Computed values

r²SCAN+rVV10 predicts that HF (space group Cmcm, #63) has an E_f of -1.63 eV atom⁻¹.

r²SCAN+U predicts that KHg2CoO4 (space group I222) has an E_f of -0.89 eV atom⁻¹.

r2SCAN gives FeNbLiGe (space group F-43m, #216) an E_f of -0.23 eV atom⁻¹.

r²SCAN+rVV10 gives IrSe2Br12 (space group C2/m, #12) an E_f of -0.19 eV atom⁻¹.

r²SCAN+U+rVV10 predicts that V2NaRb3Cl9 (space group C2/m, #12) has an E_f of -1.93 eV atom⁻¹.

r²SCAN+rVV10 predicts that AlHSe (space group Pnnm, #58) has an E_f of -0.56 eV atom⁻¹.

r2SCAN predicts that Fr2KGa9 (space group I-4m2) has an E_f of -0.19 eV atom⁻¹.

r2SCAN gives MgTiAl2 (space group P4/mmm) an E_f of -0.27 eV atom⁻¹.